DFT results

At the TPSS level, W substituting for Mo (site 2 of 2) in NbMo2TiN4 (P2/m) (12.5% W) shows a density of states N(E) averaged over approximately EF ± 0.4 eV of 0.334 states/eV per atom.

According to r2SCAN, MnSeO3 (Pnma) (remark: not the ground state) has a maximum spin magnetic moment on a single atom of 4.566 Bohr magnetons. Experiment gives it an ordered moment of 4.64 μB (perovskite, for Mn, 2.6 K, neutron powder diffraction).

According to r2SCAN, Cd2SSe (110) (P4/mmm) (11.0 Å thin film) has a surface energy of 0.33 J/m^2.

At the SevenNet-l3i5 (machine-learned potential) level, P substituting for S in wurtzite ZnS (P63mc) (1 in 18) shows an energy of substitution of 1.81 eV.

At the PBE level, Si2CGe (11-20) (P3m1) (3.5 Å thin film) shows an E_vac − E_CBM of 4.19 eV.

At the r2SCAN level, a neutral Zn vacancy in Cd2ZnS3 (Imm2) (30-atom supercell) shows a mean radial displacement of the defect's first coordination shell (positive outward) of 0.006 Å and a displacement d_max of the most displaced host atom of 0.097 Å.

At the PBE level, Hf at the Ta position (site 1 of 2) in Ta3Nb2C5 (R-3m) (16.7% Hf doping) shows a density of states N(E) averaged over approximately EF ± 0.4 eV of 0.327 states/eV per atom.

At the HSE06 level, a sheet of MoSTe (P-3m1) (layer number N = 1) (remark: doubtful) shows an E_vac − E_VBM of 4.84 eV.